DFT results

Within r²SCAN, LaYAgAu (F-43m) is found to have an electrons per atom (filled shells, Ag 4d) of 9.7, a band centre from the Fermi level (filled shells, Ag 4d) of -5.24 eV, an electrons per atom (filled shells, Au 5d) of 9.6 and a band centre from the Fermi level (filled shells, Au 5d) of -4.88 eV.
Within r²SCAN, RbLi2(OH)3 (P21/m) is found to have an electrons per atom (filled shells, Rb 4p) of 5.9, a band centre from the valence band top (filled shells, Rb 4p) of -8.84 eV, an electrons per atom (filled shells, O 2p) of 5.3, a band centre from the valence band top (filled shells, O 2p) of -1.57 eV, an electrons per atom (filled shells, H 1s) of 0.3 and a band centre from the valence band top (filled shells, H 1s) of -4.48 eV.
Within r²SCAN, Fe2RuSi (F-43m) is found to have an electrons per atom (filled shells, Fe 3d) of 6.8, a band centre from the Fermi level (filled shells, Fe 3d) of -2.62 eV, an electrons per atom (filled shells, Ru 4d) of 7.6, a band centre from the Fermi level (filled shells, Ru 4d) of -3.10 eV, an electrons per atom (filled shells, Si 3p) of 3.0 and a band centre from the Fermi level (filled shells, Si 3p) of -4.71 eV.
Within r²SCAN, Ni12Ge3Sb (P4/mmm) is found to have an electrons per atom (filled shells, Ni 3d) of 8.9, a band centre from the Fermi level (filled shells, Ni 3d) of -2.07 eV, an electrons per atom (filled shells, Ge 4s) of 1.5, a band centre from the Fermi level (filled shells, Ge 4s) of -9.91 eV, an electrons per atom (filled shells, Ge 4p) of 3.0 and a band centre from the Fermi level (filled shells, Ge 4p) of -5.02 eV.